First-principles data

Task: estimate the r²SCAN+rVV10 result for initially bare Si(111), with adatoms and rest atoms (2×2), after adsorbing 2.6 H per nm² (1.53 nm² cell) (remark: a rebuilt layer, which a real surface needn't reach; from a provisional projection).
Answer: initial mean ICOHP of intact Si–Si backbonds, surface Si later bonded to 1 added H -5.09 eV and mean ICOHP of remaining silicon–silicon back bonds after the modification at surface Si attached to 1 added H -5.36 eV